Compound  Space group  Theory  Direction-averaged hole mass mh (harmonic mean) [m_0]
orthorhombic arsenic pentaselenide  Fdd2  MS2  1.048